Within ωB97X-D3(BJ), gaseous Y(NH2)(OEt)2 (name: amidodiethoxoyttrium) is found to have a Hirshfeld charge on the Y atom of 0.94 e, a Hirshfeld charge on the amido ligand of -0.30 e and a Hirshfeld charge on each ethoxo ligand of -0.32 e.